| Compound | Space group | Method | Remark | Result |
|---|---|---|---|---|
| Cd2Sn2Sb3P | No. 5 | Boltzmann equation in r2SCAN+rVV10 | without scattering by electrons | lattice thermal conductivity anisotropy κ_max/κ_min at 300 K (dispersion-corrected r2SCAN) 1.04; lattice thermal conductivity along the least conductive direction at 300 K (dispersion-corrected r2SCAN) 4.32 W/(m K); average κ_L at 300 K (BTE, r2SCAN) 4.39 W/(m K) |
| Cd5Se4S | No. 156 | Boltzmann equation in r2SCAN+rVV10 | - | lattice thermal conductivity anisotropy κ_max/κ_min at 300 K (dispersion-corrected r2SCAN) 1.25; lattice thermal conductivity along the least conductive direction at 300 K (dispersion-corrected r2SCAN) 3.84 W/(m K); mean relative phonon linewidth at 300 K (dispersion-corrected r2SCAN) 2.4 %; average κ_L at 300 K (BTE, r2SCAN) 4.47 W/(m K) |
| Tm2GeTe | No. 166 | Boltzmann equation in r2SCAN+rVV10 | without scattering by electrons; metallic, and in good metals electrons carry most of the heat; the lattice part leaves out scattering by electrons, so may be too high | lattice thermal conductivity anisotropy κ_max/κ_min at 300 K (dispersion-corrected r2SCAN) 1.15; lattice thermal conductivity along the least conductive direction at 300 K (dispersion-corrected r2SCAN) 12.17 W/(m K); average κ_L at 300 K (BTE, r2SCAN) 13.38 W/(m K) |
| Mg2CdTe3 | No. 9 | Boltzmann equation in r2SCAN+rVV10 | - | lattice thermal conductivity anisotropy κ_max/κ_min at 300 K (dispersion-corrected r2SCAN) 1.13; lattice thermal conductivity along the least conductive direction at 300 K (dispersion-corrected r2SCAN) 4.28 W/(m K); mean relative phonon linewidth at 300 K (dispersion-corrected r2SCAN) 1.2 %; average κ_L at 300 K (BTE, r2SCAN) 4.48 W/(m K) |